crystal & symmetry & case & method & remark & ε(0) \\
\hline
rhombohedral K$_{2}$InBiCl$_{6}$ & No. 146 & +2.25% shear strain between [11-20] and [0001] & DFT-r2SCAN & - & 18.3 \\
rhombohedral K$_{3}$Ag$_{3}$P$_{2}$ & No. 166 & - & DFT-PBEsol & doubtful & 13.9 \\
Y2WN4 & Fddd & - & DFT-PBEsol & doubtful & 18.4 \\
monoclinic Pb$_{2}$Ti$_{3}$O$_{8}$ & No. 12 & +1% biaxial strain in the (010) plane & DFT-r2SCAN & - & 63.5 \\